DFT results

Q: What does r²SCAN give for the neutral nickel vacancy in tetragonal MoNiP₂Sr (space group I4̄m2) (25-atom cell)?
A: The average nearest-neighbor outward relaxation at the defect site is 0.118 Å and the displacement d_max of the most displaced host atom is 0.121 Å.

Q: What does GGA-PBEsol give for the neutral francium vacancy in tetragonal CuF₅Fr₂ (space group P4/mmm) (32-atom cell, from the pure elements) (remark: doubtful)?
A: The defect formation energy is 5.09 eV.

Task: estimate the MACE-MPA-0 (machine-learned potential) result for the neutral oxygen vacancy in trigonal As₂MgO₆ (space group P3̄1m) (27-atom cell, from the pure elements).
Answer: defect formation energy 4.24 eV

Task: estimate the r²SCAN+rVV10 result for an isolated sheet of orthorhombic germanium(II) sulfide (space group Pnma) (4 layers).
Answer: ⟨d_NN⟩ 2.419 Å, distance between the outermost atomic planes 18.47 Å and average spacing between neighboring layers 5.282 Å